[hybrid DFT (HSE06)] AlSnS₂ (space group R-3m, no. 166), neutral Al-on-Sn antisite defect, 28 atoms per supercell: DOS near EF (about ±0.4 eV) = 0.127 states/eV per atom